First-principles data

crystal, space group, theory, result
CuZrN2, R-3m, PBE, density 6.791 g/cm3; average nearest-neighbour interatomic distance 2.227 Å; length of lattice vector a 3.272 Å; lattice parameter c 14.47 Å; average distance from the Cu site to its 6 nearest neighbors 2.269 Å
Ge4S2SeTe, Pm, rev-vdW-DF2, ΔH_f -0.25 eV/atom